Computed values

Calculations on Cl in an interstitial position (Cl<sub>i</sub>) in cubic diamond (C) (net charge -1 e) with HSE06 (remark: from a small supercell, whose images affect the defect strongly) yield an on-site force constant of Cl (softest direction) of 16.5 eV/Å², an on-site force constant of Cl (intermediate direction) of 53.3 eV/Å² and an on-site force constant of Cl (stiffest direction) of 96.5 eV/Å².
With PBEsol, we obtain for a Cl substitutional on As (Cl<sub>As</sub>) in AsIn (net charge +2 e) (remark: the host's gap nearly or wholly closes in this functional) an on-site force constant of Cl (in any direction) of 1.4 eV/Å².